Calculated properties

According to HSE06+rVV10 on r²SCAN+rVV10 geometries, one Mo atom on free-standing monolayer 1H-MoSe2 with a vacancy of one Mo and all its six Se neighbours (initial adsorption site, periodic layer of 74 atoms per supercell) has a top filled electronic level, measured from the vacuum level on the side where the atom sits of -5.65 eV and a LUMO level, with the atom-side vacuum level as zero of -4.59 eV.
According to harmonic transition-state theory on RPBE//rev-vdW-DF2, the splitting of surface-bound CH₂NH₂ into surface-bound CH₂NH and one hydrogen adatom on the silicon/titanium-terminated (131) face of C54 TiSi₂ (a-axis shortest, c-axis longest) has a log10 of the forward rate coefficient in s⁻¹ at 200 °C of 3.9, a log10 of the forward rate coefficient in s⁻¹ at 300 °C of 5.5, a log10 of the forward rate coefficient in s⁻¹ at 400 °C of 6.6 and a lg(k_rev/s⁻¹) at 300 °C, site-normalised, unit coverages of 5.3.
At the HSE06 on r²SCAN geometries level, a Ga atom (neighbours O at 1.82, 1.83, 1.90 and 1.91 Å; nearest metal Zn at 2.70 Å; 5.14 Å from the defect) at an O vacancy (charge +1; the missing O was bonded to 1 In and 2 Zn; nearest metals In at 2.0 Å, Zn at 2.5 Å, Zn at 2.9 Å, Zn at 2.9 Å and Zn at 3.0 Å) in amorphous oxide with a metal composition of In:Ga:Zn = 1:3:6 (remark: a learned potential made the glass; it may ionize in a larger cell; this form is never the stable one in HSE06) shows a s-orbital spin population in the atom's PAW sphere of 0.002 electrons, a p spin population ρp inside the atom's PAW sphere of 0.002 electrons and a net spin of d character in the atom's projector augmented-wave sphere of 0.001 electrons.
At the one-shot HSE06 on r²SCAN+rVV10 orbitals and geometries level, a free-standing SnO₂(110) thin film (rutile, P42/mnm, 5 cation layers) (zero adsorbate coverage) (remark: not checked against measurements) shows an E_surf (mean of both faces) of 1.3 J m-2 and a total energy minus that of the bulk rutile (P42/mnm) phase of 337.7 meV per cation.